KCu2SnF8 (space group P-1, no. 2)
functional: DFT-r2SCAN
E_form: -2.28 eV atom⁻¹

FeCoAlGe (space group F-43m)
functional: DFT-r2SCAN
NN Co–Al separation: 2.46 angstrom
NN Fe–Ge separation: 2.46 angstrom